Calculated properties

harmonic transition-state theory on r2SCAN+rVV10//rev-vdW-DF2 run on reaction H2* → 2 H* on Si-terminated tetragonal WSi2(112) precovered with 12.1 Si per nm², 1.24 nm² cell (remark: the same calculation in rev-vdW-DF2 missed its lab check on clean surfaces' barriers; the surface itself rearranges) finished: log10 of the forward rate constant in s⁻¹ (200 °C) = 0.3, log10 of the forward rate constant in s⁻¹ (300 °C) = 2.0, log10 of the forward rate constant in s⁻¹ (400 °C) = 3.1, log10 of the backward rate constant in s⁻¹ (300 °C, per site at unit coverages) = -1.6, log10 of the reaction probability per collision from the gas (300 °C) = -9.6
r2SCAN+rVV10 run on borophosphosilicate glass (Si₂₈B₆P₄O₇₅, B:P:Si = 3:2:14), reaction B-O + CH3OH → B-OCH3 + H-O of one molecule with one B-O bond, at one 1.35 Å bond picked for a low product, with the attacked B bonded to 3 O, and the leaving O to 1 B and 1 Si at an angle of 155° to the bond (remark: the glass is a bond-switching model; a higher saddle may lie on the way) finished: zero-point correction to the transition-state energy (relative to the free gas and the empty glass) = -0.04 eV
HSE06 hybrid DFT run on gallium substituting for hafnium near the interface of amorphous HfO₂ on amorphous InGa₃Zn₂O₈, 1.5 Å into the amorphous HfO2 from interface 2, at a site bonded to 6 O (remark: one site in one model; a metastable level; includes a wider rearrangement of the stack; involves a charge at which the stack's own anions bond to each other; this method missed its lab check) finished: transition level above valence band of amorphous InGa3Zn2O8 (+1/0) = 1.41 eV, transition level below conduction band of amorphous InGa3Zn2O8 (+1/0) = 1.45 eV, transition level above valence band of amorphous HfO2 (+1/0) = 1.34 eV, transition level below conduction band of amorphous HfO2 (+1/0) = 4.22 eV
r2SCAN molecular dynamics run on BN, recoiling N atom, hexagonal BN structure, bonded to 3 B, 192-atom cell at 0 K, at r2SCAN+rVV10's lattice, kicked along [0.16 -1 0.84 0.47], 60° from pointing at a bonded neighbour, on a line that passes 1.0 Å from the N atom 4.2 Å ahead (remark: not checked against measurements; from the kinematics of one head-on collision with a free atom) finished: minimum Xe ion energy to give the threshold recoil (for any lasting damage) = 68.0 eV, minimum electron energy to give the threshold recoil (for any lasting damage) = 134 keV
r2SCAN-D4//ωB97X-D3(BJ) run on gas-phase conversion of RuCl₃F to RuCl₂F₂ via protonolysis by HF with release of HCl (remark: the same calculation in ωB97M-V missed its lab check on activation energies; a ground state's spin is unsure; spin-contaminated) finished: activation enthalpy at 298 K (from separated reactants, singlet path) = 22.6 kJ/mol
rev-vdW-DF2 run on bare tetragonal SrTiO3(001), SrO-ended, ordered monolayer of the phosphonic acid C12H27O3P (R-PO(OH)2 → RPO3H* + H*, R = dodecyl, H* on a surface anion), 3.3 molecules per nm², 1 per cell (remark: protons moved, so the layer isn't quite the equation's product; includes a rearrangement of the surface) finished: number of gauche bonds in the tails = 0 per cell, mean number of bonds to the surface = 5 per molecule, mean bond length from the molecule's O to the surface's Sr = 2.66 Å
DFT (PBEsol) run on Sn solute at the CSL-matched Cu(111)‖W(110) interface, one solute atom per 1.11 nm², matched at 10:8 surface cells, rotated by 5.3°, W strained by -0.3% and -2.3% (remark: the same calculation in r2SCAN missed its lab check; an idealized interface, with no sites tried inside the W; the conductor would break within itself first) finished: Rice-Wang change in the work of separation per solute atom (negative if embrittling) (solute on the W fracture surface) = -1.31 eV
DFT (PBEsol) run on amorphous Si₃N₄ slab bearing 4.3 NH₂ and 4.3 NH per square nanometer of surface, band of the scissor of NH2 bonded to Si (4 modes per cell) at the reacting site after the step N-H* + SiMe3(NMe2) → N-SiMe3* + HNMe2, 1.2 nm² cell (remark: not checked against measurements; one small patch, and a learned potential made the glass; the product may have lower forms; rough, from few k-points) finished: infrared intensity (per cell, summed over both in-plane directions) = 110 km/mol
PBEsol on HSE06 geometries run on aluminum nitride, defect pair of beryllium on the aluminum site and a nitrogen monovacancy, charge -1, spin 1/2, about Cs symmetry, nucleus: Be with 3 N at 1.71 to 1.72 Å, part of the defect, 3.39 Å from the atom with the most spin finished: isotropic ⁹Be hyperfine coupling a = 0.21 MHz, axial ⁹Be hyperfine coupling b (A∥ = a + 2b) = -0.17 MHz, quadrupole coupling eQVzz/h of ⁹Be = 1.85 MHz, net spin on the atom (in its Voronoi cell) = 0.008 electrons
ωB97M(2) with measured sublimation enthalpies run on reaction Ni(tmeda)Cl2(g) + CH3CH(CH3)OH(g) → Ni(s) + tmeda(g) + CH3C(CH3)O(g) + 2 HCl(g), tmeda: tetramethylethylenediamine (remark: the same calculation in ωB97M-V missed its lab check) finished: reaction enthalpy at 298 K = 2.06 eV
LAK on r2SCAN geometries run on zinc-doped BAs (F-43m) with a dopant concentration of 5.7×10²⁰ atoms/cm³ (1.56% of the boron replaced), periodic array of neutral dopants, at the undoped r2SCAN lattice, no spin-orbit coupling (remark: not checked against measurements) finished: Fermi level below the valence band edge = 0.222 eV, Fermi level below the conduction band edge = 1.786 eV
PBEsol on HSE06 geometries run on alpha-alumina in R-3c, defect pair of calcium on the aluminum site and lanthanum on the aluminum site, charge 0, spin 1/2, about C1 symmetry, nucleus: Al with 6 O at 1.86 to 1.99 Å, 1.86 Å from the atom with the most spin finished: net spin on the atom (in its Voronoi cell) = -0.003 electrons
ωB97M-V//ωB97X-D3(BJ) run on gaseous AlMe2(NC4H8), name: dimethyl(pyrrolidino)aluminium finished: vertical ionization energy = 8.05 eV
DFT (PBEsol) run on hexagonal lanthanum oxide in P-3m1, platinum diffusing interstitially, path: the lowest for long-range travel within one plane, charge +2 (remark: a rival form or path lies close; not checked against measurements) finished: lowest principal value of the saddle's elastic dipole less the ground state's orientation average (positive if it expands the crystal) = -3.4 eV, middle principal value of the saddle's elastic dipole less the ground state's orientation average (positive if it expands the crystal) = -2.2 eV, highest principal value of the saddle's elastic dipole less the ground state's orientation average (positive if it expands the crystal) = 11.5 eV
HSE06 ΔSCF on r2SCAN+rVV10 geometries run on α-cristobalite SiO2(101) with 4.9 single silanols per nm², F atom (in C5HCuF6O2; bonded to C; one of 6 alike) of the adsorbed product of the step O-H* + Cu(hfac)2 → O-Cu(hfac)* + Hhfac, coverage 0.61 per nm² (remark: not checked against measurements; the product may have lower forms) finished: core-level F 1s binding-energy shift (relative to F bonded to H in gaseous HF) = 0.02 eV
r2SCAN meta-GGA run on polar orthorhombic Hf₀.₂₅Zr₀.₇₅O₂ (space group 29) with cation-site Sr at 6.25% and compensating O vacancies on 3.12% of the O sublattice, stress-free, one quasi-random Zr23Hf7Sr2O62 cell, single domain, axis 1 the long one and 3 along the polarization as counted from fluorite (remark: not checked against measurements) finished: piezoelectric constant e33 = -1.35 C/m², piezoelectric constant e31 = -1.46 C/m², piezoelectric constant e32 = -1.97 C/m², piezoelectric constant e15 = -0.41 C/m², piezoelectric constant e24 = 0.53 C/m²
binary-encounter-Bethe (BEB) theory on G0W0 levels//ωB97X-D3(BJ) run on gaseous ZrF3(NMe2), name: (dimethylamido)trifluorozirconium (remark: not checked against measurements) finished: total electron-impact ionization cross section at 10 eV = 0.0740 Å², total electron-impact ionization cross section at 12 eV = 0.336 Å², total electron-impact ionization cross section at 15 eV = 1.04 Å², total electron-impact ionization cross section at 20 eV = 4.02 Å², total electron-impact ionization cross section at 30 eV = 8.83 Å², total electron-impact ionization cross section at 50 eV = 13.5 Å²
r2SCAN-D4/SMD//B3LYP-D4 run on Si–O bond cleavage in SiF₃-OHf(OH)₃ (hafnium silicate cluster model) by OH⁻ in aqueous solution, 3 further explicit waters, etchant at 1 mol/L, associative path (remark: this method missed its lab check; the metal has fewer neighbors than in many solids, so may react far more easily than its film; the metal may hold too few waters; forms with a further bridge, which can be much lower, were left out) finished: Gibbs energy barrier at 25 °C (largest rise from the reactants or any minimum reached first) = 42.7 kJ/mol, log10 of the Eyring rate per bond in s⁻¹ (25 °C, 1 mol/L of etchant) = 5.3
collision theory for hard spheres 5 Å across run on gas-phase oxidative addition Rh(EtCp)(CO) + PH3 → RhH(EtCp)(PH2)(CO) (remark: not checked against measurements; no saddle was found, and the real rate may be far lower; may be far slower at low pressure) finished: log10 of an upper bound on the rate constant in cm³ molecule⁻¹ s⁻¹ (100 °C, high-pressure limit) = -9.4, log10 of an upper bound on the rate constant in cm³ molecule⁻¹ s⁻¹ (200 °C, high-pressure limit) = -9.3, log10 of an upper bound on the rate constant in cm³ molecule⁻¹ s⁻¹ (300 °C, high-pressure limit) = -9.3, log10 of an upper bound on the rate constant in cm³ molecule⁻¹ s⁻¹ (400 °C, high-pressure limit) = -9.3
r2SCAN meta-GGA run on amorphous InGaZnO_x (In/Ga/Zn molar ratio 2/3/1), Zn atom (bonded to 4 O; to 5 O without the defect; 3.74 Å from the defect) at interstitial H (charge -1; as a hydroxyl; nearest metals In at 2.6 Å, Ga at 2.8 Å, In at 2.9 Å, Ga at 3.0 Å and In at 3.1 Å) (remark: not checked against measurements; a learned potential made the glass; metals trap two of the electrons, and in HSE06 such forms are almost never as stable as charge +1; includes a lasting rearrangement of the glass; without the cell's charged background, about 0.2 eV higher per unit of positive charge; with the core hole its sign may differ) finished: initial-state Zn 1s binding-energy shift (relative to its element's mean in the defect-free film) = -0.20 eV, initial-state Zn 1s binding-energy shift (relative to the same atom without the defect) = 0.25 eV
rev-vdW-DF2 run on CO₂* → CO* + O* on the Al-terminated D0₂₃ ZrAl₃(110) surface finished: O-C distance in the transition state (breaking bond) = 1.71 Å, magnitude of the transition state's imaginary frequency (rigid slab) = 236 cm-1, net Bader charge on the adsorbate in the transition state = -2.78 e, zero-point correction to the forward barrier = -0.06 eV
r2SCAN meta-GGA run on hexagonal tantalum nitride in P-6m2, (01-12) facet, WC-type structure, 16.3 Å slab, cut between atomic planes 0.42 Å apart, with N outermost on one side and Ta on the other, reconstructed in a cell of 2.94 × 11.69 Å, on the side cut with Ta outermost, for the Ta atom 2.41 Å below the outermost atom (remark: r2SCAN probably overstates the clean faces' magnetism) finished: Bader charge = 1.66 e, shortest Ta-N distance = 2.174 Å, atomic magnetic moment = 0.01 μB
r2SCAN meta-GGA run on BAs in F-43m, under a constant hydrostatic pressure of 8 GPa, in tension along [100], other stresses relaxed, stress and strain counted from the hydrostatic state finished: volume change (at 1% tensile strain) = 0.6 %, volume change (at 2.5% tensile strain) = 1.4 %, volume change (at 5% tensile strain) = 3.0 %, volume change (at 7.5% tensile strain) = 4.7 %, volume change (at 10% tensile strain) = 6.5 %, volume change (at 12.5% tensile strain) = 8.4 %
HSE06 on r2SCAN+rVV10 geometries run on wurtzite AlN with Sr on 4.17% of the cation sites and Hf on 4.17% of the cation sites, stress-free, one quasi-random Al44Sr2Hf2N48 cell, lowest unconstrained path found for polarization reversal in 48 formula units (remark: not checked against measurements) finished: switching barrier = 74.0 meV per formula unit